Computed values

HgZnPI (Pmm2), under biaxial strain of +2% in the (001) plane by PBE+D3(BJ) -> theoretical smallest direct gap 1.234 eV
In$_2$TeSe (R3m), under an applied pressure of 2 GPa by r²SCAN+D3(BJ) -> volume 30.5 Å³/atom
In$_6$GaAlP$_8$ (Pm) by PET-OMAD-S (machine-learned potential) -> lowest optical phonon at the zone centre (negative if imaginary) 44.68 cm⁻¹
Cs$_2$AgGaCl$_6$ (P$\bar{3}$m1), +2.4% [0001] uniaxial strain, lateral dimensions fixed by DFT-PBE -> lowest optical phonon at the zone centre (negative if imaginary) 30.08 cm⁻¹
2H-niobium disulfide (P6$_3$/mmc), under an applied pressure of 6 GPa by DFT-PBE -> density of states within about 0.2 eV of the Fermi level 0.834 states/eV per atom
BaNbAg$_2$Sb$_4$ (P4mm) by DFT (LDA) -> theoretical band gap 0.00 eV
PbBi$_2$TiO$_6$ (R3), under biaxial strain of -1% in the (0001) plane by DFT (LDA) -> hole mass (harmonic mean over directions) 1.067 m_e
CsSnI$_2$Br (Imma), Imma-ordered by DFT-r2SCAN -> density 4.293 g/cm³, mean distance to the nearest neighbour 3.265 Å, lattice constant a 8.539 Å, lattice constant b 12.47 Å, lattice constant c 8.507 Å
WMoGe2Si2 (Cmmm) by LAK -> volume 14.5 Å³/atom
Bi3AsO7 (P-1) by SevenNet-0+D3(BJ) (machine-learned potential) -> shear modulus (Hill average) 39.75 GPa, Young's modulus (Hill average) 104.4 GPa, Poisson's ratio (Hill average) 0.314, longitudinal speed of sound in a polycrystal 4.104 km/s, transverse speed of sound in a polycrystal 2.138 km/s, elastic Debye temperature 294.6 K
boron nitride (P$\bar{6}$m2), under biaxial strain of +1.5% in the (0001) plane by GLLB-SC (remark: doubtful) -> hole mass (harmonic mean over directions) 1.713 m_e
CuGeO$_2$ (P4/nmm) by DFT (LDA) -> volume 13.2 Å³/atom